Computed values

r²SCAN+rVV10 run on rhombohedral NaSbTe2 in #166, (10-14) slab finished: IP = 4.70 eV
r2SCAN meta-GGA run on tetragonal Sr2Cu2CoO2S2 in #139 finished: μ0M = 0.00 T
r2SCAN meta-GGA run on hexagonal Zr4GaN2 in #194 finished: formation energy from the elements = -1.30 eV/atom
r²SCAN+rVV10 run on orthorhombic Sc3Se4 in #65 finished: G = 48 GPa, Young's modulus = 116 GPa
r2SCAN meta-GGA run on orthorhombic Mg2GaSbN4 in #31 finished: volume = 12.8 Å³/atom
r2SCAN meta-GGA run on hexagonal Hf6NiBi2 in #189 finished: minimum site-exchange energy of two unlike atoms = 2.42 eV
HSE06 hybrid DFT run on orthorhombic Sc7GeS5 in #63 finished: theoretical E_gap = 0.00 eV
r2SCAN meta-GGA run on orthorhombic Mo16TcNi31 in #42, without spin polarization finished: theoretical density = 9.85 g/cm3, cohesive energy = 5.04 eV/atom, Fermi-level density of states = 0.674 per eV per atom